Relaxed structures from a DFT study of Re on Si's site at the perfect 60° dislocation in Si (Fd-3m)

They can include metastable forms and reference structures, such as a clean host or a free molecule. Learned potentials proposed many of the starting structures, and made any amorphous part.

The defect in the dipole's cell (ReSi575, charge -1), relaxed in r2SCAN:
576
Lattice="18.2425 -18.9558 -1.0481 21.6862 18.9558 0.6063 0 0 15.3992" pbc="T T T"
Si 23.923 -0.349 -0.207
Si 17.63 -2.756 -0.062
Si 19.823 -16.193 0.01
Si 22.109 -15.391 0.022
Si 20.065 -6.702 0.048
Si 22.278 -5.89 0.048
Si 15.481 -3.598 0.007
Si 22.137 -3.522 -0.039
Si 24.351 -2.691 -0.012
Si 15.467 -15.43 0.063
Si 15.631 -13.08 0.131
Si 22.277 -13.019 0.071
Si 17.84 -12.244 0.087
Si 24.55 -12.248 0.111
Si 17.894 -9.882 0.104
Si 24.604 -9.847 0.108
Si 20.107 -9.068 0.081
Si 13.5 -6.844 0.143
Si 26.865 -6.599 0.124
Si 15.641 -5.952 0.086
Si 11.301 -3.19 0.14
Si 13.533 -9.163 0.173
Si 26.856 -9.036 0.166
Si 29.124 -5.729 0.211
Si 29.134 -3.276 0.155
Si 11.333 -9.904 0.337
Si 10.895 -0.941 0.329
Si 31.573 -2.634 0.393
Si 9.13 -6.162 0.474
Si 38.806 -0.418 0.516
Si 32.302 -0.339 0.541
Si 6.918 -6.812 0.592
Si 9.147 -3.873 0.582
Si 34.552 0.392 0.559
Si 34.929 2.736 0.723
Si 4.999 -2.75 0.753
Si 30.774 3.799 0.906
Si 33.01 6.743 0.878
Si 5.441 -0.412 0.969
Si 7.715 0.311 1.038
Si 1.155 0.416 0.974
Si 30.795 6.089 0.992
Si 8.398 2.625 1.134
Si 28.601 9.832 1.121
Si 28.646 3.009 1.239
Si 10.836 3.298 1.341
Si 10.837 5.756 1.296
Si 26.464 6.727 1.259
Si 13.086 9.073 1.319
Si 26.415 9.064 1.265
Si 24.311 13.061 1.341
Si 17.67 5.918 1.427
Si 24.289 5.935 1.376
Si 13.09 6.646 1.359
Si 19.881 6.716 1.42
Si 19.835 9.079 1.396
Si 15.344 9.87 1.375
Si 22.047 9.884 1.367
Si 22.101 12.242 1.392
Si 15.397 12.264 1.381
Si 17.671 13.027 1.416
Si 24.467 15.415 1.416
Si 29.114 0.746 1.484
Si 15.614 2.73 1.491
Si 22.291 2.757 1.529
Si 17.821 3.553 1.506
Si 24.435 3.591 1.454
Si 17.845 15.395 1.47
Si 20.128 16.195 1.477
Si 13.974 -0.457 1.674
Si 20.566 -0.398 1.708
Si 16.111 0.392 1.659
Si 22.752 0.424 1.702
Si 27.115 -0.315 1.817
Si 18.754 -15.394 1.946
Si 18.769 -3.555 1.877
Si 25.557 -3.486 1.949
Si 14.377 -2.809 1.926
Si 20.955 -2.745 1.864
Si 16.516 -16.231 1.969
Si 18.928 -13.033 2.002
Si 21.167 -12.228 1.997
Si 21.222 -9.859 2.006
Si 16.799 -9.093 2.036
Si 23.46 -9.064 2.024
Si 16.746 -6.738 2.011
Si 23.427 -6.684 1.986
Si 18.931 -5.917 1.966
Si 25.661 -5.867 2.03
Si 12.368 -3.915 2.045
Si 27.797 -2.603 2.024
Si 14.577 -12.261 2.068
Si 14.615 -9.925 2.094
Si 27.975 -9.898 2.112
Si 12.437 -6.198 2.121
Si 30.241 -6.61 2.153
Si 10.234 -9.178 2.3
Si 32.534 -5.881 2.262
Si 32.67 -3.499 2.311
Si 10.232 -6.877 2.362
Si 35.012 -2.761 2.364
Si 31.274 0.678 2.4
Si 5.873 -5.98 2.54
Si 8.131 -2.961 2.543
Si 35.547 -0.434 2.472
Si 37.801 0.383 2.472
Si 5.946 -3.65 2.642
Si 33.965 3.614 2.681
Si 10.848 -0.906 2.774
Si 31.765 2.938 2.781
Si 34.059 5.942 2.776
Si 2.198 -0.395 2.9
Si 4.485 0.408 2.937
Si 8.571 -0.675 2.956
Si 4.952 2.749 2.996
Si 29.71 6.806 2.963
Si 29.696 9.11 3.026
Si 7.298 3.475 3.06
Si 7.419 5.87 3.093
Si 27.552 5.992 3.192
Si 9.706 6.617 3.197
Si 11.967 9.915 3.23
Si 25.325 9.897 3.186
Si 25.357 12.232 3.239
Si 12.141 2.628 3.32
Si 27.647 3.658 3.27
Si 14.278 5.885 3.304
Si 21.002 5.923 3.348
Si 16.512 6.699 3.338
Si 23.186 6.735 3.296
Si 16.48 9.078 3.308
Si 23.137 9.086 3.281
Si 18.719 9.867 3.319
Si 18.778 12.235 3.336
Si 21.017 13.04 3.325
Si 25.537 2.79 3.39
Si 14.384 3.5 3.378
Si 21.159 3.565 3.431
Si 21.199 15.398 3.39
Si 23.444 16.222 3.37
Si 12.685 0.307 3.501
Si 18.979 2.754 3.452
Si 17.229 -0.417 3.621
Si 19.395 0.409 3.606
Si 23.892 -0.385 3.688
Si 26.046 0.483 3.722
Si 22.113 -3.544 3.816
Si 17.641 -2.761 3.793
Si 24.327 -2.729 3.84
Si 19.819 -16.192 3.863
Si 15.471 -15.43 3.91
Si 22.102 -15.388 3.873
Si 22.27 -13.02 3.922
Si 17.841 -12.248 3.938
Si 20.102 -9.077 3.931
Si 20.054 -6.712 3.898
Si 15.645 -5.955 3.941
Si 22.267 -5.911 3.899
Si 15.494 -3.599 3.851
Si 11.225 -3.006 3.855
Si 15.631 -13.076 3.975
Si 24.544 -12.254 3.961
Si 17.891 -9.887 3.955
Si 24.594 -9.86 3.959
Si 26.851 -9.059 4.021
Si 13.518 -6.876 4.048
Si 26.845 -6.634 3.979
Si 29.1 -5.751 4.05
Si 29.087 -3.304 4.003
Si 13.545 -9.187 4.053
Si 11.339 -9.912 4.194
Si 31.528 -2.651 4.217
Si 9.14 -6.107 4.315
Si 32.147 -0.333 4.3
Si 6.927 -6.769 4.438
Si 9.14 -3.807 4.409
Si 38.827 -0.428 4.384
Si 34.46 0.401 4.367
Si 5.027 -2.755 4.617
Si 34.933 2.734 4.573
Si 33.012 6.736 4.736
Si 1.15 0.419 4.826
Si 30.797 3.778 4.775
Si 5.542 -0.426 4.858
Si 30.797 6.075 4.855
Si 7.885 0.288 4.974
Si 8.43 2.63 4.994
Si 28.601 9.877 4.973
Si 26.428 6.829 5.083
Si 26.399 9.143 5.098
Si 10.851 3.306 5.199
Si 10.843 5.76 5.151
Si 24.285 5.949 5.215
Si 13.094 6.645 5.213
Si 13.089 9.07 5.174
Si 19.834 9.081 5.242
Si 15.347 9.862 5.23
Si 22.044 9.897 5.205
Si 15.403 12.251 5.237
Si 22.101 12.251 5.237
Si 24.321 13.052 5.191
Si 15.595 2.73 5.335
Si 28.706 2.953 5.253
Si 24.433 3.595 5.296
Si 17.662 5.916 5.274
Si 19.874 6.717 5.265
Si 17.676 13.017 5.27
Si 17.853 15.382 5.327
Si 24.486 15.41 5.273
Si 20.133 16.188 5.331
Si 22.285 2.762 5.365
Si 17.805 3.548 5.35
Si 13.841 -0.502 5.494
Si 16.005 0.381 5.488
Si 22.69 0.419 5.548
Si 20.533 -0.406 5.557
Si 18.764 -3.565 5.735
Si 20.945 -2.751 5.721
Si 27.227 -0.313 5.698
Si 16.507 -16.23 5.824
Si 18.75 -15.399 5.802
Si 23.419 -6.692 5.842
Si 18.932 -5.924 5.821
Si 12.297 -3.744 5.809
Si 25.54 -3.493 5.805
Si 14.382 -2.811 5.764
Si 18.923 -13.038 5.857
Si 14.59 -12.278 5.925
Si 21.164 -12.233 5.852
Si 21.217 -9.864 5.86
Si 16.801 -9.094 5.889
Si 23.456 -9.072 5.877
Si 16.75 -6.739 5.864
Si 12.391 -6.07 5.938
Si 25.654 -5.875 5.884
Si 27.789 -2.627 5.878
Si 14.63 -9.953 5.956
Si 27.974 -9.902 5.968
Si 30.232 -6.601 6.004
Si 10.24 -9.154 6.142
Si 32.528 -5.875 6.104
Si 32.653 -3.49 6.147
Si 10.225 -6.851 6.203
Si 35.001 -2.759 6.203
Si 35.494 -0.425 6.286
Si 37.772 0.385 6.307
Si 31.377 0.646 6.264
Si 5.89 -5.969 6.403
Si 8.193 -2.957 6.42
Si 29.092 0.877 6.386
Si 5.99 -3.637 6.511
Si 33.993 3.618 6.54
Si 31.805 2.934 6.644
Si 34.069 5.944 6.632
Si 2.183 -0.398 6.736
Si 4.449 0.416 6.75
Si 4.951 2.752 6.838
Si 29.703 6.838 6.805
Si 8.774 -0.73 6.916
Si 7.298 3.487 6.902
Si 7.417 5.876 6.941
Si 29.701 9.137 6.869
Si 27.496 6.16 7.018
Si 9.706 6.618 7.049
Si 27.563 3.878 7.056
Si 23.171 6.77 7.122
Si 23.131 9.112 7.119
Si 11.964 9.919 7.08
Si 25.328 9.904 7.057
Si 25.369 12.24 7.1
Si 12.144 2.597 7.181
Si 25.537 2.808 7.22
Si 14.383 3.489 7.235
Si 14.277 5.875 7.158
Si 20.996 5.929 7.192
Si 16.512 6.692 7.191
Si 16.481 9.071 7.161
Si 18.72 9.862 7.172
Si 18.779 12.228 7.19
Si 21.019 13.031 7.178
Si 21.197 15.389 7.242
Si 23.436 16.217 7.212
Si 18.966 2.756 7.292
Si 21.143 3.569 7.266
Si 17.202 -0.416 7.44
Si 12.752 0.281 7.425
Si 19.369 0.41 7.442
Si 23.808 -0.384 7.512
Si 25.947 0.46 7.521
Si 17.628 -2.757 7.64
Si 19.825 -16.198 7.715
Si 22.109 -15.396 7.726
Si 15.48 -3.597 7.709
Si 22.11 -3.543 7.671
Si 24.318 -2.718 7.695
Si 15.468 -15.435 7.774
Si 15.628 -13.084 7.839
Si 22.274 -13.025 7.774
Si 24.548 -12.257 7.815
Si 17.836 -12.249 7.792
Si 17.888 -9.888 7.81
Si 24.596 -9.859 7.813
Si 20.1 -9.077 7.785
Si 13.503 -6.839 7.845
Si 20.053 -6.713 7.754
Si 26.846 -6.625 7.834
Si 15.643 -5.951 7.789
Si 22.264 -5.909 7.754
Si 11.304 -3.186 7.842
Si 13.538 -9.158 7.875
Si 26.852 -9.053 7.874
Si 29.099 -5.733 7.904
Si 29.088 -3.275 7.872
Si 11.339 -9.892 8.039
Si 10.897 -0.937 8.031
Si 31.543 -2.639 8.065
Si 9.132 -6.153 8.18
Si 38.809 -0.423 8.231
Si 32.225 -0.338 8.181
Si 34.5 0.391 8.237
Si 6.919 -6.8 8.3
Si 9.149 -3.866 8.286
Si 34.931 2.727 8.438
Si 5.001 -2.752 8.455
Si 30.78 3.829 8.6
Si 33.015 6.758 8.579
Si 5.444 -0.413 8.671
Si 7.717 0.31 8.739
Si 1.158 0.411 8.682
Si 30.8 6.114 8.693
Si 29.026 0.92 8.834
Si 8.399 2.625 8.835
Si 28.599 9.848 8.836
Si 28.608 3.171 8.973
Si 10.838 3.298 9.043
Si 10.838 5.756 8.999
Si 24.253 5.999 9.04
Si 26.419 6.817 8.988
Si 13.087 9.072 9.022
Si 26.394 9.131 8.981
Si 24.314 13.055 9.043
Si 24.375 3.672 9.068
Si 17.669 5.918 9.127
Si 13.091 6.645 9.061
Si 19.88 6.717 9.119
Si 19.836 9.079 9.095
Si 15.346 9.866 9.078
Si 22.048 9.885 9.065
Si 22.102 12.241 9.092
Si 15.399 12.259 9.084
Si 17.674 13.023 9.118
Si 24.47 15.409 9.118
Si 15.611 2.729 9.191
Si 22.261 2.769 9.199
Si 17.817 3.553 9.205
Si 17.848 15.39 9.173
Si 20.132 16.191 9.179
Si 13.972 -0.457 9.377
Si 20.513 -0.398 9.409
Si 16.108 0.391 9.363
Si 22.676 0.433 9.406
Si 27.152 -0.234 9.496
Si 18.755 -15.395 9.65
Si 18.763 -3.559 9.583
Si 14.377 -2.81 9.629
Si 20.947 -2.74 9.574
Si 16.516 -16.234 9.676
Si 18.93 -13.033 9.705
Si 21.169 -12.225 9.7
Si 21.226 -9.855 9.71
Si 16.79 -9.099 9.741
Si 23.463 -9.056 9.728
Si 16.741 -6.745 9.716
Si 23.432 -6.672 9.693
Si 18.926 -5.919 9.673
Si 25.665 -5.844 9.735
Si 12.368 -3.916 9.747
Si 25.558 -3.454 9.659
Si 27.791 -2.548 9.738
Si 14.559 -12.273 9.772
Si 14.604 -9.937 9.798
Si 27.976 -9.896 9.82
Si 12.436 -6.199 9.823
Si 30.235 -6.594 9.853
Si 10.233 -9.178 10.002
Si 32.529 -5.869 9.955
Si 32.658 -3.482 9.997
Si 31.14 0.687 9.985
Si 10.233 -6.877 10.067
Si 35.001 -2.756 10.054
Si 5.872 -5.976 10.248
Si 8.131 -2.958 10.247
Si 35.494 -0.424 10.164
Si 37.768 0.385 10.169
Si 5.946 -3.647 10.347
Si 33.92 3.595 10.379
Si 10.849 -0.905 10.477
Si 31.711 2.901 10.474
Si 34.036 5.92 10.477
Si 2.202 -0.399 10.604
Si 4.488 0.407 10.64
Si 8.572 -0.674 10.659
Si 4.955 2.749 10.698
Si 29.706 6.801 10.671
Si 29.7 9.106 10.735
Si 7.3 3.475 10.763
Si 7.42 5.871 10.797
Si 27.529 6.06 10.895
Si 9.708 6.618 10.902
Si 11.965 9.924 10.928
Si 25.317 9.912 10.918
Si 12.144 2.628 11.023
Si 25.446 2.955 10.985
Si 27.589 3.749 10.978
Si 14.281 5.884 11.006
Si 20.996 5.926 11.05
Si 16.516 6.697 11.042
Si 23.178 6.741 11.001
Si 16.483 9.077 11.011
Si 23.133 9.09 10.984
Si 18.722 9.864 11.022
Si 18.78 12.231 11.039
Si 25.354 12.242 10.956
Si 21.021 13.032 11.03
Si 14.389 3.499 11.082
Si 21.156 3.569 11.127
Si 21.201 15.392 11.093
Si 23.446 16.217 11.072
Si 12.686 0.307 11.204
Si 18.977 2.754 11.15
Si 17.219 -0.422 11.331
Si 23.9 -0.312 11.342
Si 19.382 0.408 11.32
Si 25.992 0.729 11.344
Si 22.145 -3.502 11.521
Si 17.632 -2.768 11.497
Si 24.359 -2.647 11.545
Si 19.823 -16.191 11.563
Si 15.454 -15.432 11.607
Si 22.105 -15.384 11.574
Si 22.276 -13.014 11.622
Si 17.839 -12.244 11.637
Si 20.11 -9.063 11.632
Si 20.07 -6.694 11.601
Si 15.627 -5.976 11.644
Si 22.284 -5.875 11.603
Si 15.485 -3.614 11.553
Si 11.225 -3.007 11.556
Si 15.627 -13.077 11.674
Si 24.548 -12.244 11.662
Si 17.896 -9.882 11.656
Si 24.602 -9.845 11.661
Si 26.854 -9.036 11.725
Si 13.497 -6.911 11.749
Si 26.859 -6.6 11.683
Si 29.108 -5.718 11.749
Si 29.112 -3.258 11.717
Si 13.504 -9.232 11.753
Si 11.291 -9.992 11.89
Si 31.526 -2.633 11.903
Si 9.139 -6.109 12.017
Si 32.022 -0.287 11.966
Si 6.927 -6.774 12.142
Si 9.14 -3.808 12.111
Si 38.813 -0.426 12.074
Si 34.379 0.411 12.053
Si 5.025 -2.753 12.32
Si 34.907 2.734 12.269
Si 32.922 6.63 12.431
Si 1.141 0.421 12.521
Si 30.543 3.512 12.458
Si 30.696 5.877 12.541
Si 5.545 -0.425 12.56
Si 7.887 0.289 12.676
Si 8.433 2.63 12.695
Si 28.602 9.871 12.678
Si 28.409 2.441 12.792
Si 26.435 6.816 12.822
Si 26.402 9.133 12.823
Si 10.854 3.307 12.901
Si 10.845 5.761 12.852
Si 24.283 5.958 12.924
Si 13.095 6.648 12.911
Si 13.089 9.075 12.871
Si 19.835 9.077 12.948
Si 15.346 9.87 12.928
Si 22.048 9.882 12.92
Si 22.103 12.241 12.945
Si 15.399 12.262 12.934
Si 24.318 13.054 12.905
Si 15.603 2.728 13.039
Si 24.426 3.615 12.999
Si 17.667 5.913 12.979
Si 19.88 6.713 12.975
Si 17.674 13.022 12.966
Si 17.845 15.387 13.02
Si 24.484 15.411 12.981
Si 20.127 16.189 13.027
Si 22.285 2.772 13.064
Si 17.816 3.545 13.058
Si 13.841 -0.506 13.198
Re 27.422 0.043 13.177
Si 16.005 0.378 13.196
Si 22.729 0.436 13.247
Si 20.563 -0.391 13.258
Si 18.772 -3.558 13.434
Si 20.955 -2.736 13.42
Si 16.506 -16.225 13.514
Si 18.752 -15.39 13.496
Si 21.176 -12.212 13.549
Si 23.472 -6.618 13.539
Si 18.935 -5.917 13.519
Si 12.293 -3.755 13.508
Si 25.655 -3.296 13.501
Si 14.376 -2.817 13.464
Si 18.933 -13.025 13.552
Si 14.579 -12.281 13.619
Si 21.24 -9.834 13.558
Si 16.797 -9.094 13.586
Si 23.484 -9.021 13.575
Si 16.751 -6.739 13.562
Si 12.382 -6.084 13.636
Si 25.718 -5.746 13.579
Si 27.999 -2.303 13.6
Si 14.624 -9.957 13.652
Si 27.978 -9.893 13.664
Si 30.237 -6.591 13.699
Si 10.226 -9.184 13.836
Si 32.528 -5.857 13.801
Si 32.654 -3.467 13.843
Si 10.219 -6.875 13.899
Si 34.999 -2.75 13.899
Si 35.468 -0.413 13.964
Si 37.757 0.391 13.992
Si 31.426 0.652 14.046
Si 5.888 -5.969 14.102
Si 8.191 -2.957 14.119
Si 5.989 -3.637 14.211
Si 33.954 3.617 14.227
Si 31.75 2.942 14.328
Si 34.056 5.936 14.324
Si 2.179 -0.393 14.43
Si 4.447 0.419 14.447
Si 4.953 2.754 14.537
Si 29.696 6.776 14.486
Si 8.773 -0.731 14.616
Si 29.21 0.333 14.568
Si 7.299 3.49 14.601
Si 7.42 5.88 14.639
Si 29.694 9.088 14.559
Si 27.59 3.653 14.679
Si 27.535 5.981 14.69
Si 9.707 6.624 14.747
Si 23.141 9.088 14.837
Si 11.967 9.928 14.776
Si 25.333 9.894 14.772
Si 25.37 12.233 14.809
Si 12.146 2.596 14.881
Si 25.494 2.771 14.935
Si 14.385 3.489 14.934
Si 14.277 5.876 14.857
Si 21.006 5.923 14.903
Si 16.512 6.693 14.891
Si 23.191 6.739 14.856
Si 16.479 9.073 14.859
Si 18.718 9.863 14.872
Si 18.776 12.23 14.888
Si 21.015 13.031 14.878
Si 21.192 15.391 14.939
Si 23.43 16.223 14.913
Si 18.986 2.755 15.003
Si 21.169 3.564 14.984
Si 17.22 -0.414 15.144
Si 12.749 0.279 15.125
Si 19.396 0.409 15.148
Si 26.127 0.452 15.079
